We ran PET-MAD-S 1.6+D3(BJ) (machine-learned potential) on HfPtS4 (P2/m) ((100) plane strained biaxially by +0.75%) and found that its strain energy per atom is 0.964 meV atom⁻¹ and its average of the two in-plane principal stresses (tension taken as positive) is 0.990 GPa.
When MgSnO2 (Imma) (Imm2 ordering) is calculated with r2SCAN+D3(BJ)-ATM, the V/N is 16.4 Å3/atom.
When Sc5InN6 (Cmmm) ((100) plane strained biaxially by +1.5%) is calculated with mBJ, the calculated minimum direct band gap is 1.509 eV.
We ran LDA on In4PAsSb2 (I-4) ((001) plane strained biaxially by +1.5%) and found that its lattice parameter a is 6.297 Å, its lattice constant c is 12.12 Å, its density is 5.590 g/cm^3, its average nearest-neighbour interatomic distance is 2.627 Å, its min. As–1NN distance is 2.631 Å and its first-shell As bond distance (max.) is 2.631 Å.
We ran PET-OMAD-S (machine-learned potential) on rock-salt LaAs (remark: without LO-TO splitting) and found that its maximum zone-center phonon frequency (no LO-TO splitting) is 110 cm-1.
When Ga2PBr (R3m) is calculated with LDA (remark: without LO-TO splitting), the maximum zone-center phonon frequency (no LO-TO splitting) is 397 cm-1.
When ZrSi7C8 (P3m1) is calculated with PBE, the density is 3.566 g/cm^3, the average nearest-neighbour interatomic distance is 1.917 Å, the lattice parameter a is 3.141 Å, the lattice constant c is 20.92 Å and the average of the 4 shortest interatomic distances from the Zr site is 2.131 Å.
When SrMn2ZrO6 (P4/mmm) (at p = 12 GPa) is calculated with AM05, the magnetization M is 0.50 Bohr magnetons per atom.